| formula | space group | case | functional | remark | result |
|---|---|---|---|---|---|
| NiV₂O₆ | Amm2 | (0 1 0) slab, 5.3 Å thick film | HSEsol | - | theoretical electronic band gap 3.7 eV |
| ZnTe | P3̄m1 | neutral Te vacancy defect, Zn-rich limit, 36-atom supercell | HSE06+D3(BJ) | doubtful: it includes the strain energy of another functional's geometry | ΔEf 2.0 eV |
| zircon-type ScVO4 | I41/amd | Ga substituting for V, 1 in 8 | mTASK | - | total magnetization of the cell 2 Bohr magnetons; largest atomic spin magnetic moment 0.383 Bohr magnetons |
| Zr₂AuAg | P4/mmm | (1 1 0) slab, 4.3 Å thick film | GGA-PBEsol | - | near-Fermi-level density of states (DOS, window half-width ≈ 0.2 eV) 1.608 states/eV per atom |
| Nb5Mn | P4/mmm | - | GGA-PBEsol | - | atomic volume 16 Å³ per atom |
| InGa₂AsSb₂ | Cm | - | PET-OMat-S (machine-learned potential) | without LO-TO splitting | maximum zone-center phonon frequency (no LO-TO splitting) 229 cm-1 |
| LaAlS₃ | R3̄c | - | OFR2 | - | atomic volume 20 Å³ per atom |
| Hf₃GeN₂ | P6₃/mmc | Sb on the Ge site, doped with 16.7% antimony | HSE | - | near-Fermi-level density of states (DOS, window half-width ≈ 0.4 eV) 0.256 states/eV per atom |